Q: What does rMS-RPBEl give for the (110) surface of Nb8In in I4/mmm (20.8 Å film)?
A: The density of electronic states g(E) within roughly 0.2 eV on either side of the Fermi level is 1.101 states/eV per atom.

Q: What does r²SCAN give for the (10-10) facet of Sc4Rh2CuZn in R-3m, No. 166 (3.9 Å thick film)?
A: The density of electronic states g(E) within roughly 0.2 eV on either side of the Fermi level is 0.834 states/eV per atom.

Task: estimate the MS-PBEl result for the (101) facet of NbPd2Al3 in P4/mmm, No. 123 (14.1 Å thick film).
Answer: density of electronic states g(E) within roughly 0.2 eV on either side of the Fermi level 0.400 states/eV per atom

Task: estimate the GGA-PBEsol result for the (0001) facet of TaMo6 in R-3m, No. 166 (12.7 Å thick film).
Answer: density of electronic states g(E) within roughly 0.2 eV on either side of the Fermi level 0.945 states/eV per atom